Formula; Space group; Method; MLIP-relaxed volume [Å^3/atom]; Formation energy ΔE_f predicted by a machine-learned interatomic potential (MLIP) for its own relaxed structure [eV/atom]; ΔE_hull from MLFF-only structural relaxation [meV per atom]
HgPbF6; R-3; a learned potential, which relaxed it where DFT didn't; 13.33; -1.659; 102